Ga5Al2P5Sb2 (space group No. 160) | MACE-MPA-0 (machine-learned potential) | bulk modulus B0 69 GPa
Mg2LuSbO6 (space group No. 146) | BEEF-vdW | bulk modulus B0 142 GPa
LiGeBiSe3 (space group No. 156) | rev-vdW-DF2 | bulk modulus B0 41 GPa
MnCu4Cd5 (space group No. 123) | PET-OMat-S (machine-learned potential) | bulk modulus B0 81 GPa